Task: estimate the LAK on r²SCAN geometries result for an O atom (bonded to 1 In, 1 Ga and 2 Zn; to 1 In, 1 Ga and 1 Zn without the defect; 3.92 Å from the defect) at interstitial H (charge +1; as a hydroxyl; nearest metals Zn at 2.2 Å, In at 2.6 Å, Ga at 2.7 Å, In at 2.8 Å and Ga at 2.9 Å) in non-crystalline InGaZnO4 (remark: such values missed their lab check; a learned potential made the glass).
Answer: C_Q (e²qQ/h) of ¹⁷O 2.81 MHz

Q: What does LAK on r²SCAN geometries give for an O atom (bonded to 4 Zn; 2.54 Å from the defect) at an O vacancy holding one H (charge -1; as H on metal; the missing O was bonded to 4 Zn; nearest metals Zn at 1.3 Å, Zn at 1.7 Å, Zn at 1.7 Å, Zn at 2.8 Å and In at 3.3 Å) in non-crystalline In-Zn oxide of metal composition In:Zn = 1:3 (remark: such values missed their lab check; a learned potential made the glass; it may ionize in a larger cell; metals trap two of the electrons, and in HSE06 such forms are almost never as stable as charge +1; includes a lasting rearrangement of the glass)?
A: The C_Q (e²qQ/h) of ¹⁷O is -1.57 MHz.

Q: What does LAK on r²SCAN geometries give for an O atom (bonded to 2 In and 2 Ga; 2.42 Å from the defect) at an O vacancy holding two H (charge 0; as two H on metals; the missing O was bonded to 1 In, 1 Ga and 2 Zn; nearest metals Zn at 1.7 Å, Ga at 1.9 Å, Zn at 2.3 Å, In at 2.4 Å and Zn at 3.5 Å) in amorphous phase of In-Ga-Zn-O with 1:3:2 cation stoichiometry (remark: such values missed their lab check; a learned potential made the glass)?
A: The C_Q (e²qQ/h) of ¹⁷O is -1.48 MHz.

Task: estimate the r²SCAN result for an O atom (bonded to 2 In, 1 Ga and 1 Zn at 1.90 to 2.33 Å) in amorphous In-Ga-Zn oxide (In:Ga:Zn = 3:1:2) (defect-free, quenched sample 7) (remark: such values missed their lab check; a learned potential made the glass).
Answer: C_Q (e²qQ/h) of ¹⁷O 2.98 MHz and asymmetry parameter of the nuclear quadrupole interaction 0.57

Q: What does HSE06 on r²SCAN geometries give for an O atom (bonded to 3 Ga; 3.02 Å from the defect) at an O vacancy holding one H (charge -1; as H on metal; the missing O was bonded to 3 Ga; nearest metals Ga at 1.7 Å, Ga at 1.9 Å, Ga at 2.3 Å, Ga at 3.4 Å and Ga at 3.6 Å) in non-crystalline Ga2O3 (remark: such values missed their lab check; a learned potential made the glass; metals trap two of the electrons, and in HSE06 such forms are almost never as stable as charge +1)?
A: The C_Q (e²qQ/h) of ¹⁷O is 6.39 MHz.

Task: estimate the LAK on r²SCAN geometries result for an O atom (bonded to 2 Ga and 1 Zn; 3.41 Å from the defect) at an O vacancy holding one H (charge -1; as H on metal; the missing O was bonded to 1 In, 1 Ga and 1 Zn; nearest metals Ga at 2.1 Å, Zn at 2.3 Å, Zn at 3.1 Å, In at 3.4 Å and Zn at 3.5 Å) in amorphous phase of In-Ga-Zn-O with 1:3:6 cation stoichiometry (remark: such values missed their lab check; a learned potential made the glass; it may ionize in a larger cell; metals trap two of the electrons, and in HSE06 such forms are almost never as stable as charge +1).
Answer: C_Q (e²qQ/h) of ¹⁷O 4.66 MHz

Task: estimate the r²SCAN result for an O atom (bonded to 2 In and 1 Ga; 3.89 Å from the defect) at interstitial H (charge -1; as H on metal; nearest metals Ga at 1.5 Å, Ga at 1.9 Å, Ga at 3.1 Å, Ga at 3.6 Å and In at 3.8 Å) in amorphous In-Ga-Zn oxide (In:Ga:Zn = 2:3:1) (remark: such values missed their lab check; a learned potential made the glass; usually not the lowest form at this charge; includes a lasting rearrangement of the glass).
Answer: C_Q (e²qQ/h) of ¹⁷O 4.08 MHz and asymmetry parameter of the nuclear quadrupole interaction 0.69

Q: What does LAK on r²SCAN geometries give for an O atom (bonded to 4 In; 3.72 Å from the defect) at interstitial H (charge -1; as H on metal; nearest metals In at 1.8 Å, In at 2.5 Å, In at 2.9 Å, Zn at 3.3 Å and Zn at 3.5 Å) in amorphous phase of In-Ga-Zn-O with 4:1:1 cation stoichiometry (remark: such values missed their lab check; a learned potential made the glass; usually not the lowest form at this charge; includes a lasting rearrangement of the glass)?
A: The C_Q (e²qQ/h) of ¹⁷O is 2.46 MHz.